compound & system & method & isotropic hyperfine parameter A_iso of ¹⁴N [MHz] & nitrogen-14 anisotropic hyperfine parameter (A∥ − a)/2 [MHz] & ¹⁴N nuclear quadrupole coupling constant [MHz] & EFG asymmetry (V_xx − V_yy)/V_zz & ∫(ρ↑ − ρ↓) dV over the atom's Voronoi cell [electrons] & integrated s spin density inside the atomic PAW sphere [electrons] \\
\hline
wurtzite AlN & Li dopant on an Al site complexed with a B dopant on an Al site (LiAl–BAl), charge 0, spin 1, about C1 symmetry, nucleus: N with 1 B at 1.61 Å, 2 Al at 1.96 to 1.98 Å and 1 Li at 2.33 Å, with the most spin & HSE06 & 13.1 & 18.1 & 4.86 & 0.43 & 0.767 & 0.019 \\